formula	symmetry	case	theory	remark	result
tetragonal rhodium nickel phosphide (RhNiP)	P4/nmm, tetragonal	(100) face, slab thickness = 5.2 Å	HISS	doubtful: it includes the strain energy of another functional's geometry	surface formation energy 2.0 J m⁻²
RhSn2	I4/mcm, #140	rhenium-on-tin substitution, 1 in 16	r2SCAN meta-GGA	-	energy of substitution 3.1 eV
rhombohedral Ba2NF	R-3m, rhombohedral	-	PET-MAD-S 1.6 (machine-learned potential)	-	formation energy -2.0 eV per atom
CaMgZn2Al2	P-3m1	Hg substituting for Zn, 1 in 12	PET-OMAD-S (machine-learned potential)	-	energy of substitution -0.3 eV
rhombohedral FeCoNi3 intermetallic	R3m, rhombohedral	(11-20) face, slab thickness = 8.6 Å	DFT-LDA	doubtful: it includes the strain energy of another functional's geometry	surface formation energy 3.4 J m⁻²
tetragonal Hf5Fe4Pd intermetallic	P4/mmm, tetragonal	(110) face, slab thickness = 8.7 Å	HSE12s	-	DOS within ~0.2 eV of EF 0.562 states/eV per atom
tetragonal Hf2La2O5Se2 (101)	I4/mmm, tetragonal	slab thickness = 8.0 Å	DFT (PBEsol)	-	electron affinity χ 2.3 eV
Sb4SiS8	F-43m	-	HSE06 hybrid DFT	-	crystallographic density Dx 3.828 g/cm^3; ⟨dNN⟩ 2.407 Å; cell length a 11.02 Å; mean nearest-neighbor distance dNN(S) 2.355 Å